First-principles data

SrMgRhH$_6$ (F-43m) was studied in r2SCAN, where its net moment equals 0.00 μB per atom.
Within r2SCAN+U, MnNbO$_4$ (P-1) is found to have an energy of formation of -2.60 eV per atom.
α-As$_2$Te$_3$ was studied in HSE06, where its calculated least direct gap equals 0.88 eV. As measured, it has a band gap of 1.0 eV (298 K).
CrTcI$_6$ (P4$_2$/m) was studied in r2SCAN+rVV10, where its net moment equals 0.12 μB per atom.
Within r2SCAN, La$_5$Pb$_3$Se (P6$_3$/mcm) is found to have an energy of formation of -1.17 eV per atom.
LiCaBO$_3$ (P-1) was studied in r2SCAN, where its energy of formation equals -2.86 eV per atom.
NaGdSiS$_4$ (P2$_1$/c) was studied in r2SCAN, where its density equals 3.45 g/cm³, its energy above competing phases equals -15 meV/atom and its cohesive energy equals 4.63 eV/atom.
Within r2SCAN, of the electrons alone, at long wavelengths, AlSbO$_3$ (R-3) is found to have a refractive index of 1.912 and a birefringence of 0.071.